Simulation summary

[r2SCAN+rVV10] hydroxylated m-ZrO₂(1̄11) slab with 4.5 bridge-bonded OH per nm² of surface, surface O atom (bonded to 3 Zr, and to Hf of the adsorbate; 1.0 Å below the adsorbate-free surface's top heavy atom; one of 2 alike) beside the adsorbed product of the step O-H* + O-Hf(NEtMe)3* → (O)2Hf(NEtMe)2* + HNEtMe (earlier: Hf(NEtMe)4 binds at O-H and loses NEtMe as HNEtMe), coverage = 0.75/nm2 (remark: the product may have lower forms): distance from O to its nearest bonded Zr neighbour = 2.13 Å, longest O–Zr bond length = 2.36 Å, distance from surface O to the bonded Hf atom of the adsorbate = 2.46 Å